Computed values

compound & space group & functional & remark & result \\
\hline
FeRuSb4 & P2/m & r2SCAN & - & per-atom electron population of the occupied Sb(5p) states 3.3; Sb 5p-band center vs. E$_{F}$ (occupied states) -3.32 eV \\
CaLaCu$_{2}$O$_{5}$ & P4/mmm, No. 123 & r2SCAN & - & K/G 1.82; longitudinal sound velocity 6.42 km/s; transverse sound velocity 3.61 km/s; mean sound velocity v$_{m}$ 4.02 km/s; T$_{Debye}$ 531 K; minimum lattice thermal conductivity 1.5 W/m·K \\
Rb$_{3}$K$_{3}$Te$_{2}$S$_{4}$ & P$\bar{6}$2m, No. 189 & r²SCAN+rVV10 shifted to the HSE06 gap & - & RI at 589 nm (polarization ⊥ c) 1.83; RI at 589 nm (along c) 2.63 \\
ordered Cs$_{0.5}$Rb$_{0.5}$FeSe$_{2}$ & C2, No. 5 & r²SCAN+rVV10 & - & magnetic moment per atom 0.00 μB per atom \\
CoCr2GeO6 & R3 & r²SCAN+U & - & shear modulus G 109 GPa; Young's modulus E 281 GPa; Poisson's ratio 0.29; D$_{calc}$ 5.62 g cm⁻³; bulk modulus (K) 221 GPa; universal anisotropic index 0.02 \\
LaRhIn2 & Cmcm & r2SCAN & - & bulk modulus B$_{0}$ 81 GPa \\
ordered SrPd$_{2}$Sn$_{0.5}$Ge$_{1.5}$ & P$\bar{4}$m2, No. 115 & r2SCAN & - & interband imaginary permittivity ε″ at 3 eV 4.3; interband imaginary permittivity ε″ at 5 eV 7.3 \\
LaW2B6 & Immm & r2SCAN & - & average partial charge on lanthanum by Bader partitioning 1.51 e; average partial charge on tungsten by Bader partitioning 0.99 e; average partial charge on boron by Bader partitioning -0.58 e \\
VCr$_{3}$Al$_{2}$ & P4mm, No. 99 & r2SCAN & - & interband imaginary permittivity ε″ at 0.5 eV 10; interband imaginary permittivity ε″ at 0.75 eV 16; interband imaginary permittivity ε″ at 1 eV 17; interband imaginary permittivity ε″ at 1.25 eV 21; interband imaginary permittivity ε″ at 1.5 eV 22; interband imaginary permittivity ε″ at 2 eV 22 \\
Ra$_{2}$H$_{2}$Te & I4/mmm, No. 139 & r²SCAN+rVV10 & - & hole effective mass m$_{h}$* in the (001) plane 1.5 m_e; m*$_{h}$,∥c 18 m_e \\
Na5NdW4O16 & I41/a & r2SCAN & 4f levels left out & band gap pressure coefficient -4.0 meV/GPa; theoretical derivative of the band gap with respect to ln V 0.21 eV; theoretical change in the smallest direct energy gap per unit volumetric strain 0.21 eV; bulk modulus (K) 53.6 GPa \\
C$_{17}$H$_{16}$N$_{4}$S & P$\bar{1}$, No. 2 & HSE06 & - & theoretical minimum direct energy gap 2.54 eV; theoretical band gap in the presence of spin-orbit coupling 2.48 eV \\